Q: What does SevenNet-0 (machine-learned potential) give for a Nb substitutional on Ta in Tl3TaS4 [I-43m] (1 in 4)?
A: The substitution energy is 0.30 eV.

Q: What does HSE give for Ga substituting for Ge (site 2 of 4) in La2NiCuGe4 [C2] (1 in 16)?
A: The substitution energy is 0.14 eV.

Task: estimate the PET-OMat-S (machine-learned potential) result for Al substituting for Sn in SnSiC2 [R3m] (1 in 7).
Answer: substitution energy -1.53 eV

Task: estimate the HSE result for an As substitutional on Bi in Ca4BiTe2Br [I4/mmm] (1 in 5).
Answer: substitution energy -0.93 eV

Q: What does r²SCAN give for an Al substitutional on Cd (site 3 of 3) in CdHgTe2 [P3m1] (1 in 9) (remark: doubtful)?
A: The substitution energy is 0.54 eV.

Q: What does HSE give for a Hf substitutional on Sr (14-fold site) in Sr3Pd [Cmcm] (1 in 18)?
A: The substitution energy is 2.07 eV.

Task: estimate the SevenNet-l3i5 (machine-learned potential) result for a Bi substitutional on Sn (site 2 of 2) in BeCdSn2As4 [I-4] (1 in 8).
Answer: substitution energy 0.70 eV

Task: estimate the r²SCAN result for Au substituting for Ge in ilmenite-type ZnGeO3 [R-3] (1 in 8).
Answer: substitution energy 6.64 eV

Q: What does BEEF-vdW give for an Au substitutional on Cu in Y5CuTe4 [I4/m] (1 in 4) (remark: doubtful: it includes the strain energy of another functional's geometry)?
A: The substitution energy is -1.22 eV.

Task: estimate the r2SCAN+D3(BJ)-ATM result for C substituting for N (site 3 of 7) in YSc5InN7 [Cm] (1 in 28) (remark: doubtful: it includes the strain energy of another functional's geometry).
Answer: substitution energy 4.02 eV

Task: estimate the optB88-vdW result for a Sb substitutional on Te (site 1 of 2) in SrSn2Te3 [C2/m] (1 in 15) (remark: doubtful: the cells may differ in a second way, such as a distortion that only some of them made, so their differences needn't come from the stated change).
Answer: substitution energy 1.27 eV

Q: What does GGA-PBEsol give for a Si substitutional on Ga (next to 4 Sb) in In2Ga2PSb3 [Amm2] (1 in 8)?
A: The substitution energy is 0.76 eV.

Q: What does rSCAN give for a Zn substitutional on Cu (next to 8 Cu) in Pd3Cu4 [R-3] (1 in 16) (remark: doubtful: it includes the strain energy of another functional's geometry)?
A: The substitution energy is -0.67 eV.

Q: What does GGA-PBEsol give for a Pb substitutional on Rh in Ca2Rh [Fm-3m] (1 in 16)?
A: The substitution energy is -1.23 eV.

Task: estimate the HSE result for a Zn substitutional on Au in LiAuP2 [Cc] (1 in 10).
Answer: substitution energy 0.77 eV

Task: estimate the HSE result for a W substitutional on Ti in MAX-phase Ti2GaC (1 in 16).
Answer: substitution energy 0.99 eV

Q: What does WC give for Co substituting for Cu in Cu3NbS3Se [R3m] (1 in 12) (remark: doubtful: it includes the strain energy of another functional's geometry)?
A: The substitution energy is 0.69 eV.

Q: What does DFT-LDA give for Hg substituting for Cd in Cd3Zn4Se7 [R3] (1 in 6) (remark: doubtful: it includes the strain energy of another functional's geometry)?
A: The substitution energy is 0.68 eV.

Q: What does GGA-PBEsol give for Se substituting for B in α-MoB2 [P6/mmm] (1 in 16)?
A: The substitution energy is 5.79 eV.

Task: estimate the r²SCAN result for a Cl substitutional on F in silver trifluoride [Im-3] (1 in 24).
Answer: substitution energy 1.26 eV

Q: What does GGA-PBEsol give for a Li substitutional on Mg (14-fold site) in Mg8YZn4 [I4/mmm] (1 in 32) (remark: doubtful)?
A: The substitution energy is -0.07 eV.

Task: estimate the SOGGA result for Bi substituting for Te in Mg2Cd2S3Te [R3m] (1 in 4).
Answer: substitution energy 2.13 eV

Task: estimate the TM result for a Ti substitutional on Hf in YHfB4 [P-3m1] (1 in 9) (remark: doubtful: it includes the strain energy of another functional's geometry).
Answer: substitution energy 0.33 eV

Task: estimate the r2SCAN+SOC result for Si substituting for Ga in Ca4Ag2InGa [R-3m] (1 in 4) (remark: doubtful: it includes the strain energy of another functional's geometry).
Answer: substitution energy -0.07 eV